monoclinic HfO2 (P21/c), Se on O's site, charge +3, spin 1/2, on the O site with 3 Hf at a mean 2.08 Å, about C1 symmetry, nucleus: O with 4 Hf at 2.12 to 2.39 Å, 3.14 Å from the atom with the most spin
functional: r2SCAN on HSE06 geometries
remark: this charge is never the stable one
C<sub>Q</sub>(¹⁷O): -0.78 MHz
Voronoi spin population of the atom: 0.034 electrons

non-crystalline In–Ga–Zn oxide with [In]:[Ga]:[Zn] = 1:1:2, Ga atom (bonded to 4 O; 2.80 Å from the defect) at interstitial H (charge -1; as a hydroxyl; nearest metals Ga at 2.3 Å, Zn at 2.5 Å, Ga at 2.5 Å, Ga at 2.8 Å and Zn at 3.0 Å)
functional: HSE06 on r2SCAN geometries
remark: such values missed their lab check; a learned potential made the glass; metals trap two of the electrons, and in HSE06 such forms are almost never as stable as charge +1; includes a lasting rearrangement of the glass
gallium-71 quadrupolar coupling C_Q: -13.6 MHz

cubic Y<sub>2</sub>O<sub>3</sub> (Ia-3), complex formed by yttrium-site hafnium and the oxygen self-interstitial, charge state +1, at the Y site coordinated by 6 O at 2.25–2.33 Å
functional: r2SCAN
Bader atomic charge at a single O site (distance to defect centre: 3.1 Å): -1.43 e
Bader atomic charge at a single Y site (distance to defect centre: 3.3 Å): 2.21 e
Bader atomic charge at a single O site (distance to defect centre: 3.5 Å): -1.45 e
Bader atomic charge at a single Y site (distance to defect centre: 3.7 Å): 2.20 e
Bader atomic charge at a single O site (distance to defect centre: 3.8 Å): -1.46 e
Bader atomic charge at a single O site (distance to defect centre: 3.9 Å): -1.46 e

zinc blende GaN with Ca on 16.7% of the cation sites and Sn on 16.7% of the cation sites, stress-free, one quasi-random Ga32Ca8Sn8N48 cell
functional: HSE06 on r2SCAN+rVV10 geometries
remark: not checked against measurements
VBM position with the wurtzite VBM as zero, anion-aligned: -0.16 eV
shift of the conduction band minimum from its wurtzite-phase value, referenced to the anions: -0.03 eV

cleavage of SiH<sub>3</sub>N(CH<sub>3</sub>)<sub>2</sub>* into SiH<sub>2</sub>N(CH<sub>3</sub>)<sub>2</sub>* + H* on a NiSi<sub>2</sub>(111) slab terminated by Si and pre-covered by 7.8 CO per nm², in-plane cell area 1.15 nm²
functional: harmonic transition-state theory on r2SCAN+rVV10//rev-vdW-DF2
remark: the same calculation in rev-vdW-DF2 missed its lab check on clean surfaces' barriers; the surface itself rearranges; an adsorbed state may be short-lived; the layer has a lower arrangement that the search missed; the layer is metastable; may be too fast, as any rise to the separated fragments isn't counted
base-10 logarithm of the forward reaction rate constant in s⁻¹ at 200 °C: 4.8
base-10 logarithm of the forward reaction rate constant in s⁻¹ at 300 °C: 6.2
base-10 logarithm of the forward reaction rate constant in s⁻¹ at 400 °C: 7.2

a regular Si-Si bond near the interface of SiO2 on Si0.75Ge0.25(001) strained to Si, 1.5 Å into the Si0.75Ge0.25 from interface 1, total charge 0, reaction: Si-Si + HF → Si-F + H-Si
functional: HISS
remark: one path at one site in one model; more than one step, with one saddle converged; not checked against measurements
apparent reaction barrier measured from the isolated neutral site and gaseous HF: 1.84 eV

zinc-blende GaP (F-43m), Mg on Ga's site next to Mg on Ga's site, charge -1, spin 1/2, about C2v symmetry, nucleus: Ga with 4 P at 2.33 to 2.37 Å, 4.47 Å from the atom with the most spin, mean of 4 alike
functional: PBEsol on HSE06 geometries
remark: probably depends on the cell's size
Voronoi spin population of the atom: 0.001 electrons

Ge-I, complex formed by substitutional bismuth and substitutional sulfur, at the measured lattice, charge +1, C3v symmetry, atom: the defect's S, with 3 Ge as neighbours
functional: HSE06
ω<sub>E</sub> (stiffest axis, all other atoms clamped, 64-site cell, 1 k-point): 273 cm⁻¹

CH<sub>2</sub>CH<sub>2</sub>NH<sub>2</sub>(ads) → CHCH<sub>2</sub>NH<sub>2</sub>(ads) + H(ads) on CoSi<sub>2</sub>(110) with mixed Co/Si termination
functional: rev-vdW-DF2
remark: this method missed its lab check
E<sub>TS</sub> − E<sub>IS</sub>, with the adsorbed reactant as initial state: 0.85 eV

CH<sub>3</sub>O(ad) on a Ru(0001) slab preloaded with 2.5 acac ligands per nm², 1.59 nm² cell, acac: acetylacetonate
functional: RPBE//rev-vdW-DF2
remark: the same calculation in rev-vdW-DF2 missed its lab check on clean surfaces
ΔE<sub>form</sub> with CH<sub>4</sub>, H<sub>2</sub>O and H<sub>2</sub> gases as the energy reference: 1.54 eV

Nb<sub>2</sub>O<sub>5</sub> (amorphous), one triplet O2 molecule
functional: rev-vdW-DF2 on r2SCAN+rVV10 geometries
remark: not checked against measurements; a learned potential made the glass; the search can miss sites where the gas takes an electron or reacts; in some cells what the saddle joins is unconfirmed, or the top is approximate, as no saddle converged, or a lower path may be missing
median permeation barrier over 5 cells (highest point on the lowest-barrier path through the glass, relative to the free gas): 1.55 eV

RhCl(PF3)2* → RhCl(PF3)* + PF3* on Rh(111) precovered with 11.4 Al atoms/nm², 1.57 nm² cell
functional: optB88-vdW//rev-vdW-DF2
remark: the same calculation in rev-vdW-DF2 missed its lab check on clean surfaces' barriers; the surface itself rearranges; the layer rearranges into a lower form than its reference; an adsorbed state may be short-lived; it may split as it lands; counts from the reactant's rearranged layer; the top may be too high, as its layer is in a higher form than the reactant's; the search may have missed a lower arrangement of the layer
E<sub>TS</sub> − E<sub>IS</sub>, with the adsorbed reactant as initial state: 1.12 eV